Crystal	Case	Theory	Remark	ΔE_sol (free gas → lowest-energy site, negative if exothermic, median over 5 cells) [eV]
a-LaAlO3	one H2O molecule	PBE0-D3(BJ) on r²SCAN+rVV10 geometries	not checked against measurements; a learned potential made the glass; for the intact gas, which may also react with the glass; in some cells a lower site may be missing, or a structure isn't fully relaxed	-1.09